First-principles data

1. ordered Sn₀.₅Ge₀.₅ (F4̄3m): DFT-PBE G_VRH 28.91 GPa, Young's modulus (Voigt–Reuss–Hill average) 71.77 GPa, total energy with respect to the Pmma structure -31.54 meV atom⁻¹, ν_VRH 0.241, hardness (Vickers, empirical estimate) 4.366 GPa, longitudinal acoustic velocity (polycrystalline average) 3.993 km s⁻¹
2. CdPb₃Te₄ (Pm3̄m), +2.4% biaxial strain in the (001) plane: GFN1-xTB (tight binding) cell volume per atom 31.3 Å³/atom